DFT results

Ti5Si3/6H-SiC(0001) contact by r2SCAN -> interface energy 2.26 J m-2
HfC/AlN(000-1) contact by r2SCAN -> interface energy 1.20 J m-2